Computed values

* InGa4PSb4 (space group R3m), (11-20) surface, 4.3 Å film: DFT (PBEsol) computed smallest direct gap 1.378 eV
* inverse spinel nickel gallate (space group Imma, orthorhombic), F(O) defect (next to 3 Ga and 1 Ni), substituted fraction x = 1/16: r2SCAN meta-GGA (remark: not the ground state) substitution energy 1.33 eV
* Ga2GeS (space group I-42d), (110) surface, 7.9 Å film: r2SCAN meta-GGA ionization energy 5.12 eV
* ScCoFeGe₂(100) surface (space group I4̄m2, tetragonal), 3.9-Å-thick slab: r2SCAN meta-GGA density of states within about 0.2 eV of the Fermi level 0.698 states/eV per atom, spin polarisation near the Fermi level -5.66 %, largest spin moment on one atom 2.713 μB
* Cs2NaInBr6 (space group Fm-3m), neutral Br vacancy, 30-atom cell, from the pure elements: DFT (PBEsol) formation energy 2.35 eV
* Mg6SiCTe2 (space group Fm-3m): HSE06@PBE computed band gap 1.33 eV
* MgLa₂NbO₆(112̄0) surface (space group R3̄, rhombohedral), 5.7-Å-thick slab: r²SCAN+rVV10 electron affinity 2.99 eV
* Sc₃Zr(110) surface (space group P4/mmm, tetragonal), 9.0-Å-thick slab: vdW-DF2 work function 3.41 eV